DFT results

Formula; Symmetry; Case; Theory; Result
WRh2; I4/mmm; -; TM; "density of states within about 0.2 eV of the Fermi energy 0.715 states/eV per atom; Fermi velocity averaged over the Fermi surface 5.574 10⁵ m/s"
monoclinic ordered Zr₀.₃₇₅Ti₀.₆₂₅Si; Pm; -; r2SCAN; density of states within about 0.4 eV of the Fermi energy 0.351 states/eV per atom
TiSnTaS6; R3; -0.8% biaxial strain in the (0001) plane; TASK; density of states within about 0.2 eV of the Fermi energy 0.192 states/eV per atom
hexagonal Co₇Ag; P6̄m2; ε_[112̄0] = +2.4%, uniaxial; PBEsol+DMFT; "largest lasting magnetic moment of any d shell in the paramagnetic regime 0.972 Bohr magnetons; maximum instantaneous local moment of a d shell 1.658 Bohr magnetons; QP mass enhancement 2.623"
monoclinic InGaS₂Se; Cm; -; r2SCAN; formation enthalpy -0.73 eV/atom
monoclinic BaCaGeS₄; P2₁/m; -; HSE06; "calculated direct gap Eg,dir 3.688 eV; median optical transition energy 7.540 eV"
rhombohedral TaIr₃O₈; R3̄; -; PBEsol; "density of states within about 0.4 eV of the Fermi energy 0.413 states/eV per atom; arithmetic mean of the Voigt and Reuss shear moduli 120.0 GPa; E_Hill 319.7 GPa; C11 492.2 GPa; C12 179.0 GPa; C13 283.0 GPa"
CrB-type NbB; Cmcm; +3% biaxial strain in the (010) plane, other dimensions held; LDA; "density of states within about 0.2 eV of the Fermi energy 0.248 states/eV per atom; Fermi velocity averaged over the Fermi surface 5.412 10⁵ m/s"
Sr2MgCd3; Cm; -; r2SCAN; "density of states within about 0.2 eV of the Fermi energy 0.629 states/eV per atom; arithmetic mean of the Voigt and Reuss shear moduli 15.16 GPa; E_Hill 39.41 GPa; isotropic Poisson ratio (VRH) 0.299; vL (polycrystal) 3.250 km/s; transverse elastic wave velocity in the polycrystal 1.739 km/s"
orthorhombic Ni₃Li₃Ga₂; Pmmm; -; PBEsol; "mass density 5.970 g/cm3; nearest-neighbor distance averaged over all atoms 2.441 Å; cell length a 3.704 Å; lattice parameter b 3.895 Å; lattice parameter c 6.484 Å; mean distance d_avg of the 12 nearest atoms from the Li site 2.570 Å"
tetragonal W₂Fe₆SiGe₃; I4mm; biaxially strained by -1.2% in the (001) plane; PBEsol; "density of states within about 0.4 eV of the Fermi energy 0.691 states/eV per atom; strain energy 4.665 meV atom⁻¹; average in-plane stress (tensile positive) -5.141 GPa"
tetragonal Ni₃Pd; I4/mmm; spin-unpolarized; PBEsol; "density of states within about 0.4 eV of the Fermi energy 2.269 states/eV per atom; energy with respect to the ferromagnetically initialized state 63.94 meV per Ni atom"